Formula, Symmetry, Case, Functional, Remark, Vacuum work function [eV]
(001) tetragonal Zn4Ni2Y surface, "P42/mnm, #136", 8.0-Å-thick slab, DFT (LDA), -, 4.05
(10-10) trigonal Sn2Ir2Zn surface, "P-3m1, #164", 11.3-Å-thick slab, DFT-PBEsol, -, 4.65
Bi3Pd2Sr2, -, "slab model of the (100) surface, thickness ≈ 11 Å, indices referred to the ordered cell", TM, -, 3.07
Sc3RhGa2, P4/mmm, "(110) surface, 4.6 Å film", DFT-HSE06, -, 3.86
Sc5SiTe4, I4/m, "(100) surface, 9.1 Å film", r2SCAN+D3(BJ)-ATM, -, 3.27
CeGaO3, Pnma, "(001) surface, 8.1 Å film", DFT-PBEsol, -, 3.38
ZrMoSe4, -, "Bi substituting for Se (next to 2 Mo and 1 Zr) in a sheet, 1 in 24", DFT (LDA), "doubtful: a missing or small moment may come from starting with too little spin, or none", 5.93
(110) orthorhombic zirconium monogermanide surface, "Pnma, #62", 3.4-Å-thick slab, BEEF-vdW, -, 3.90
(110) monoclinic Ti6C3N2 surface, "C2/m, #12", 13.0-Å-thick slab, SG4, -, 2.75
(100) tetragonal AuNiBaP surface, "P4/nmm, #129", 5.8-Å-thick slab, HISS, doubtful, 3.10
(11-20) hexagonal YCaS2 surface, "P63/mmc, #194", 3.9-Å-thick slab, DFT-PBEsol, -, 2.77
Sr2Au3Ag, Cm, "(010) surface, 7.1 Å film", r2SCAN+SOC, -, 3.46
(100) tetragonal BiUTe surface, "P4/nmm, #129", 10.9-Å-thick slab, DFT-HSE06, doubtful, 4.30
W2B, I4/mcm, "(101) surface, 3.6 Å film", DFT-r2SCAN, -, 3.96
(100) tetragonal Sn2Ba3 surface, "P43212, #96", 6.5-Å-thick slab, vdW-DF3-opt1, -, 2.54
(110) orthorhombic NiIrY2 surface, "Amm2, #38", 8.4-Å-thick slab, DFT-PBEsol, -, 3.56
(100) tetragonal SnNbHf surface, "I4/mmm, #139", 6.0-Å-thick slab, rMS-RPBEl, -, 4.11
(11-20) rhombohedral CrNaSe2 surface, "R3m, #160", 3.7-Å-thick slab, r2SCAN+rVV10, -, 4.34
(100) monoclinic In2Ag3Au4 surface, "C2/m, #12", 8.8-Å-thick slab, DFT-HSE06, -, 4.19
SrCaNiZn, R3m, "(11-20) surface, 8.3 Å film", DFT-HSE06, -, 2.88
(100) tetragonal HfNiAs2 surface, "P4/nmm, #129", 5.7-Å-thick slab, DFT (LDA), -, 4.70
(10-11) hexagonal Ir3Ru surface, "P63/mmc, #194", 9.6-Å-thick slab, DFT-r2SCAN, -, 4.88
SbP, P-1, "sheet, 1 layer", DFT-r2SCAN, doubtful, 4.55
Ti3MoC4, I4/mmm, "(100) surface, 4.3 Å film", DFT-r2SCAN, -, 3.60